{"formula": "La2ZnPtO6 (11-20) surface", "sg": "R-3", "case": "8.5 Å film", "xc": "HSE06", "surface energy [J/m2]": 1.24}
{"formula": "Mo2CSi (11-20) surface", "sg": "P-6m2", "case": "5.9 Å film", "xc": "PBEsol", "surface energy [J/m2]": 2.64}
{"formula": "La2AsBi (11-20) surface", "sg": "R-3m", "case": "8.9 Å film", "xc": "HSE06", "remark": "doubtful: it includes the strain energy of another functional's geometry", "surface energy [J/m2]": 0.97}
{"formula": "Zr2IrPtSi2 (1 0 0) surface", "sg": "Pmn21", "case": "7.8 Å film", "xc": "HSE06", "remark": "doubtful: it includes the strain energy of another functional's geometry", "surface energy [J/m2]": 2.61}
{"formula": "In5GaSb6", "sg": "C2", "case": "(100) surface, 6.8 Å film", "xc": "HISS+SOC", "remark": "doubtful: it includes the strain energy of another functional's geometry", "surface energy [J/m2]": 0.53}
{"formula": "RhPdAgIn", "sg": "F-43m", "case": "(110) surface, 6.7 Å film", "xc": "r²SCAN", "surface energy [J/m2]": 1.38}
{"formula": "Ta2AlC MAX phase (11-20) surface", "case": "6.1 Å film", "xc": "PBEsol", "surface energy [J/m2]": 3.09}
{"formula": "Hf4SbAs2P (11-20) surface", "sg": "P-6m2", "case": "9.4 Å film", "xc": "vdW-DF3-opt1", "remark": "doubtful: it includes the strain energy of another functional's geometry", "surface energy [J/m2]": 1.67}